Simulation summary

Crystal & Symmetry & Case & Functional & Remark & ΔE$_{f}$ [eV atom⁻¹] & lab value \\
\hline
SnZnS$_{2}$ & Cm & freestanding sheet, 1 ML & rev-vdW-DF2 & doubtful: it includes the strain energy of another functional's geometry & -0.4 & - \\
Mg$_{2}$CdAg$_{3}$Cu$_{2}$ & C222 & - & HSE & - & -0.1 & - \\
Ti$_{6}$SnGePt & P$\bar{6}$ & - & LAK & doubtful: it includes the strain energy of another functional's geometry & -0.5 & - \\
KYSiSe$_{2}$S$_{2}$ & P2$_{1}$ & - & r²SCAN & - & -1.5 & - \\
SrLa$_{2}$Cu$_{6}$ & P6/mmm & - & r²SCAN & - & -0.1 & - \\
MgZrRuRh & F$\bar{4}$3m & - & r²SCAN & - & -0.6 & - \\
Ti$_{3}$SiO$_{8}$ & Immm & - & r²SCAN & - & -3.2 & - \\
Cs$_{2}$PdSe$_{2}$ & Pbam & - & vdW-DF3-opt1 & - & -1.0 & - \\
Ba$_{2}$Hf$_{3}$O$_{8}$ & C2/m & - & LDA & doubtful: it includes the strain energy of another functional's geometry & -3.6 & - \\
Co$_{2}$NiAg & P4mm & - & AM05 & doubtful: it includes the strain energy of another functional's geometry & 0.2 & - \\
PtPd$_{3}$ & P$\bar{6}$m2 & - & HSE & doubtful: it includes the strain energy of another functional's geometry & 0.0 & - \\
NiAgCu$_{5}$ & I4mm & - & HSE & doubtful: it includes the strain energy of another functional's geometry & 0.1 & - \\
HfTiGe$_{2}$O$_{8}$ & Imm2 & - & BEEF-vdW & - & -2.4 & - \\
V$_{4}$WSn & Cmmm & - & LDA & doubtful: it includes the strain energy of another functional's geometry & 0.1 & - \\
LuNbO4 & P2/c & - & MACE-MPA-0 (machine-learned potential) & - & -3.3 & - \\
Ca$_{4}$Cu$_{3}$AgTe$_{4}$F$_{4}$ & I$\bar{4}$2m & - & SOGGA & doubtful: it includes the strain energy of another functional's geometry & -1.8 & - \\
MoReSn$_{2}$S$_{8}$ & P$\bar{6}$m2 & - & r2SCAN+D3(BJ) & - & -0.4 & - \\
CaO$_{4}$ & P2/m & - & r²SCAN & doubtful: it includes the strain energy of another functional's geometry & -1.0 & - \\
SrGe$_{2}$P$_{2}$ & R$\bar{3}$m & - & rVV10 & - & -0.5 & - \\
HfTa$_{2}$Se$_{6}$ & C2/m & - & TM & doubtful: it includes the strain energy of another functional's geometry & -1.0 & - \\
ScGeTe$_{3}$ & P2$_{1}$/m & freestanding sheet, 1 ML & r²SCAN & doubtful: it includes the strain energy of another functional's geometry & -0.7 & - \\
NiWP2 & P63/mmc & - & r²SCAN & - & -0.5 & - \\
Fe$_{3}$Pb$_{2}$Ge & P$\bar{6}$m2 & - & GGA-PBEsol & - & 0.2 & - \\
CaPdP & Pmc2$_{1}$ & - & vdW-DF2 & - & -1.0 & - \\
TiTaFeCo & F$\bar{4}$3m & - & LDA & doubtful: it includes the strain energy of another functional's geometry & -0.3 & - \\
CsH$_{2}$N & P2$_{1}$/m & - & SCAN & doubtful: it includes the strain energy of another functional's geometry & -0.4 & CsH2N (P4/nmm): formation enthalpy = -118.4 kJ/mol (single crystal, 298 K) \\
In$_{5}$NAs$_{3}$Sb & R3m & - & GGA-PBEsol & - & 0.0 & - \\
Sn$_{2}$Se$_{3}$ & Pnma & - & GGA-PBEsol & - & -0.4 & - \\
Mg$_{6}$PtAg$_{2}$ & P$\bar{3}$m1 & - & mBEEF & doubtful: it includes the strain energy of another functional's geometry & -0.4 & - \\
Ti$_{3}$Ni$_{4}$Ge$_{2}$Sn$_{2}$ & Immm & - & r²SCAN & - & -0.4 & - \\
Cu$_{8}$Zn$_{2}$GaGe & P$\bar{1}$ & - & GGA-PBEsol & - & -0.1 & - \\
AgInBi & Immm & - & vdW-DF3-opt1 & doubtful: it includes the strain energy of another functional's geometry & 0.0 & - \\